Simulation summary

## rhombohedral Hf₂Nb₂TiC₅ (space group R3m)
HSE06 results
density of states within about 0.4 eV of the Fermi level: 0.228 states/eV per atom

## monoclinic ZrTiTe₄ (space group P2/m), gallium incorporated on the titanium sublattice (Ga_{Ti}), 1 out of 4
r2SCAN+rVV10 results
density of states within about 0.4 eV of the Fermi level: 0.351 states/eV per atom

## La2Pd4AgSb3 (space group C222), Bi substituting for Sb (5-fold site), 1 in 9
optB88-vdW results
density of states within about 0.4 eV of the Fermi level: 0.439 states/eV per atom

## orthorhombic W₅Mo₃ (space group Pmm2), neutral vacancy on the tungsten sublattice (V_{W}) (site 1 of 5), cell size N_atoms = 32
OFR2 results
density of states within about 0.4 eV of the Fermi level: 0.543 states/eV per atom

## A15 V₃Ir, antimony incorporated on the iridium sublattice (Sb_{Ir}), 1 out of 8
optB88-vdW results
density of states within about 0.4 eV of the Fermi level: 0.904 states/eV per atom

## hexagonal TaNi₇ (space group P6̄m2), neutral vacancy on the nickel sublattice (V_{Ni}) (site 3 of 3), cell size N_atoms = 24
r2SCAN+SOC results
density of states within about 0.4 eV of the Fermi level: 1.347 states/eV per atom

## tetragonal LaCu₆Si₂ (space group P4/mmm)
PBEsol results
density of states within about 0.4 eV of the Fermi level: 0.361 states/eV per atom

## monoclinic Hf₇TiC₆N₂ (space group Cm), phosphorus incorporated on the nitrogen sublattice (P_{N}) (site 2 of 2), 1 out of 4
r²SCAN results
density of states within about 0.4 eV of the Fermi level: 0.142 states/eV per atom

## monoclinic In₅Ga₂As₂Sb₅ (space group Cm), germanium incorporated on the indium sublattice (Ge_{In}) (site 3 of 5), 1 out of 15
HSE06 results
density of states within about 0.4 eV of the Fermi level: 0.094 states/eV per atom

## trigonal Zr₂Si (dizirconium silicide) (space group P31m), gallium incorporated on the silicon sublattice (Ga_{Si}) (site 1 of 2), 1 out of 9
r²SCAN results
density of states within about 0.4 eV of the Fermi level: 0.781 states/eV per atom

## cubic Sc₄Rh₇Ge₆ (space group Im3̄m)
r2SCAN+D3(BJ)+SOC results
density of states within about 0.4 eV of the Fermi level: 0.406 states/eV per atom

## rhombohedral YSc₂N (space group R3̄m)
vdW-DF3-opt2 results
density of states within about 0.4 eV of the Fermi level: 0.996 states/eV per atom